Cu2Pb3SrO6 (space group #5) by DFT-r2SCAN -> mean Sr–neighbor distance (7 nearest neighbors) 2.613 angstrom, mean Pb–neighbor distance (7 nearest neighbors) 2.630 angstrom
Ag3Pd3Ca2SrBa3 (space group #5) by DFT-r2SCAN -> mean Sr–neighbor distance (7 nearest neighbors) 3.322 angstrom, mean Ca–neighbor distance (7 nearest neighbors) 3.260 angstrom